Simulation summary

formula & space group & theory & result \\
\hline
In3GaO6 & R-3 & r2SCAN & largest principal value of the r2SCAN BTE lattice thermal conductivity tensor at room temperature 12.45 W/mK \\
tetragonal Cu2MgSnTe4 & I-42m, no. 121 & r2SCAN & E_f -0.4 eV atom⁻¹ \\
Mg4Mo2O9 & C2/c & r2SCAN+U & total magnetic moment per atom 0.1 μB/atom \\
rhombohedral CaZrN2 & R-3m, no. 166 & r2SCAN & total magnetic moment per atom 0.0 μB/atom \\